Calculated properties

TiVRuSn (F-43m), (110) slab, 4.4 Å film
functional: HSE12s
E_vac − E_F: 4.37 eV

Zr3Ni4Ge4 (Immm)
functional: PBEsol
cell volume per atom: 14.7 Å³/atom

Hf4NbC5 (I4/m), (100) slab, 14.5 Å film
functional: HSE06
remark: doubtful: it includes the strain energy of another functional's geometry
surface energy γ: 2.59 J/m²

Y2Pd4CuGa3 (P-4m2), neutral Ga-on-Cu antisite, 40-atom cell, from the pure elements
functional: PBEsol
defect formation enthalpy ΔH_f: -0.77 eV

PtAu3 (I4/mmm), (100) slab, 6.2 Å film
functional: PET-OMAD-S (machine-learned potential)
surface energy γ: 1.45 J/m²

Pt3Ag (P-6m2), neutral C at an interstitial site (C_i), 36-atom cell
functional: r2SCAN+rVV10
DOS within ~0.4 eV of E_F: 0.912 states/eV per atom

Li2HgHF6 (C2/m)
functional: PBEsol
cell volume per atom: 10.9 Å³/atom

Zr6Ti12O (R-3m)
functional: PBEsol
bulk modulus K: 114 GPa

Au3In2Sn (P21/m), (010) slab, 7.7 Å film
functional: HSE03
remark: doubtful: it includes the strain energy of another functional's geometry
surface energy γ: 0.57 J/m²

CaCo6Sb4 (P-6m2), Pb-on-Sb substitution (Pb_Sb) (9-fold site), 1 in 12
functional: r2SCAN
remark: doubtful
total spin moment m_s of the cell: 15.61 Bohr magnetons
largest atomic spin magnetic moment: 1.038 Bohr magnetons

ordered Sc3Te0.5Se0.5 (Amm2)
functional: r2SCAN
bulk modulus K: 71 GPa

Ba2IrZnO6 (Fm-3m)
functional: PBEsol
remark: not the ground state
formation energy: -1.85 eV per atom

Sr3Pd2Al9 (Immm), Sn-on-Al substitution (Sn_Al) (4-fold site), 11.1% Sn
functional: r2SCAN
cell parameter a: 4.461 angstrom
b-axis length: 10.57 angstrom
unit cell dimension c: 12.88 angstrom
average distance from the dopant site to its 4 nearest neighbors: 2.833 angstrom
per-atom volume change ΔV/V_0: 2.852 %

β-BiNbO4, Ag-on-Bi substitution (Ag_Bi) (6-fold site), 1 in 4
functional: optB88-vdW
remark: doubtful: it includes the strain energy of another functional's geometry
ΔE_sub: 4.35 eV

BeHg4Se5 (I-4), P-on-Se substitution (P_Se) (next to 4 Hg), 20% P
functional: LDA
calculated energy gap between occupied and unoccupied states: 0.000 eV

HgSbAs (P3m1), Ga-on-Sb substitution (Ga_Sb), 1 in 9
functional: PBEsol
cell parameter a: 3.953 angstrom
unit cell dimension c: 5.446 angstrom
average distance from the dopant site to its 6 nearest neighbors: 2.774 angstrom
per-atom volume change ΔV/V_0: -1.678 %